Simulation summary

compound; theory; remark; area-specific resistance [fΩ m²]; mean electron reflectivity [%]; area-normalized Landauer conductance [×10¹⁵ S/m²]
the (11-25) twin boundary in WC-type TaN; LAK + Landauer transport; "the same calculation in r2SCAN missed its lab check on pure metals' clean boundaries; sensitive to the cell, as the crystal has few channels"; 447; 89.8; 0.002008
Σ59 (553)[1-10] symmetric tilt grain boundary in rock-salt TiN; PBEsol + Landauer transport; the same calculation in r2SCAN missed its lab check on pure metals' clean boundaries; 1.14; 59.7; 0.5254